We ran r2SCAN on MgCdZnAs2 (P3m1) and found that its formation energy from the elements is -0.36 eV/atom.
We ran r2SCAN on AgSe₄Ta₂ (Pmm2, no. 25) and found that its formation energy from the elements is -0.76 eV/atom.
We ran r2SCAN on AlAu₂Ni (P4mm, no. 99) and found that its formation energy from the elements is -0.28 eV/atom.
When Ca₃H₉La (Cm, no. 8) is calculated with r2SCAN, the formation energy from the elements is -0.65 eV/atom.